First-principles data

Sc substituting for one Ir atom 0.7 Å beneath the stepped Ir(211) surface | rev-vdW-DF2 | Sc z-coordinate relative to the top atoms of the clean slab (positive towards vacuum): -0.32 Å | Δr(Sc) relative to the lattice site: 0.40 Å | closest scandium–iridium contact distance: 2.68 Å | Bader charge on Sc: 1.54 e | largest shift in a host atom's position: 0.07 Å